tetragonal Al1 Ir2 Mo1 [P4/mmm, #123], (110) facet, 4.0 Å thick / DFT-PBEsol / work function 4.9 eV
cubic Hf1 Ir1 Sn1 [F4̄3m, #216], (110) facet, 11.1 Å thick / DFT-r2SCAN / work function 4.1 eV
cubic Al2 B1 Ir6 [Fm3̄m, #225], (111) facet, 4.5 Å thick / DFT-HSE06 / work function 5.6 eV
Hf3TaSe8, neutral Se vacancy (site 4 of 4) in a sheet, 36-atom cell / DFT-HSE06 / work function 4.9 eV
Br1 Rh1 Te1, neutral rhodium vacancy (V(Rh)) in a sheet, simulation box of 36 atoms / DFT-PBEsol (remark: doubtful) / work function 5.5 eV
tetragonal Co2 Si2 W1 [I4/mmm, #139], (100) facet, 7.0 Å thick / r²SCAN+rVV10 / work function 5.1 eV
monoclinic Mo1 Nb1 P3 Ta1 [Cm, #8], (010) facet, 4.9 Å thick / r²SCAN+SOC / work function 4.4 eV
orthorhombic Ag1 Cu1 La2 [Pmn2₁, #31], (100) facet, 9.4 Å thick / DFT-PBEsol / work function 3.2 eV
Zr2NiZn3, (10-10) film, about 9 Å thick (on the ordered crystal's own axes) / DFT-r2SCAN (remark: doubtful) / work function 3.6 eV
trigonal N3 Sc2 Zr1 [P3̄m1, #164], (112̄0) facet, 9.5 Å thick / DFT-r2SCAN / work function 2.3 eV
LaRhPdP2 [P4/nmm], (100) surface, 4.2 Å film / rVV10 / work function 4.1 eV
monoclinic Co4 Fe1 Ni8 [C2/m, #12], (110) facet, 9.5 Å thick / DFT-HSE06 / work function 4.2 eV
rhombohedral Cu2 Mg1 Zn4 [R3̄m, #166], (0001) facet, 18.5 Å thick / DFT (LDA) / work function 4.2 eV
tetragonal Ge1 Hf4 Ni1 [I422, #97], (100) facet, 12.9 Å thick / DFT-PBEsol / work function 3.2 eV
orthorhombic Co1 Ni1 Si2 Ti2 [Pmc2₁, #26], (010) facet, 13.8 Å thick / HISS / work function 3.6 eV
Ni5Ge, (100) film, about 11 Å thick, with Pt for the outermost Ni / DFT-HSE06 (remark: doubtful) / work function 5.0 eV